Calculated properties

| Formula | Space group | Theory | m<sub>e</sub>* along c [m_e] | Electron effective mass along a [m_e] |
|---|---|---|---|---|
| orthorhombic BaAgPuSe<sub>3</sub> | Cmcm | r²SCAN+rVV10 | 3.1 | 6.5 |